Computed values

α-cristobalite SiO2(101) slab bearing 4.9 single silanols (≡Si-OH) per square nanometer of surface, band of the O-H stretch of hydrogen-bonded OH bonded to Si (2 modes per cell) at the reacting site after the step Hf-O-H* + SiH(NMe2)3 → Hf-O-SiH(NMe2)2* + HNMe2 (earlier: HfCl4 binds at O-H and loses Cl as HCl, then H2O replaces the grafted group's Cl with OH, releasing HCl (three times)), 1.6 nm² cell by DFT-PBEsol (remark: not checked against measurements; the product may have lower forms) => integrated IR absorption intensity per cell, polarised along the surface normal 810 km/mol
amorphous InGaZnO4 slab bearing 6.9 OH per square nanometer of surface, band of the rock of CH2 bonded to C and Zn (mixed with the rock of CH3 bonded to C; one mode per cell) at the reacting site after the step O-H* + ZnEt2 → O-ZnEt* + C2H6, 1.2 nm² cell by DFT-PBEsol (remark: not checked against measurements; one small patch, and a learned potential made the glass; the product may have lower forms) => integrated IR absorption intensity per cell, polarised along the surface normal 0.0 km/mol
Si(110) surface with all other sites capped by H, band of the bend of SiH bonded to three Si (the higher in wavenumber of 2 such; 2 modes per cell) at the reacting site after the step Ge2H6(g) → GeH3* + GeH3* (at two bonded surface atoms (bare Si and bare Ge)), 1.3 nm² cell by DFT-PBEsol (remark: not checked against measurements; the product may have lower forms; rough, from few k-points) => IR band intensity per simulation cell (sum over both field directions parallel to the surface) 560 km/mol